TiNb4Mo3 (space group Im-3m), (310) surface
functional: r²SCAN
γ_surf: 2.8 J m-2

sodium cadmium germanide NaCdGe (space group P21/c), (010)-oriented surface
functional: r²SCAN
γ_surf: 0.5 J m-2

tantalum gallium carbide Ta4Ga2C (space group Pbam), (061)-oriented surface
functional: r²SCAN
γ_surf: 2.6 J m-2

scandium titanium nitride ScTi5N4 (space group C2/m), (11-2)-oriented surface
functional: r²SCAN
γ_surf: 1.7 J m-2